Simulation summary

crystal  space group  method  result
LaNi2Ga3  Cmcm  r²SCAN  nearest neighbours (Ni–Ga) 2.38 Å; nearest neighbours (La–Ga) 3.16 Å
Ca3Zn2Ge4  C2/m  r²SCAN  unscreened plasma energy of free electrons 2.86 eV; least unscreened plasma energy over polarisations 1.92 eV; lowest plasmon 14.10 eV; sunlight absorbed by an opaque piece 53 %; daylight through a 10 nm film 22 %; width of hyperbolic range 0.00 eV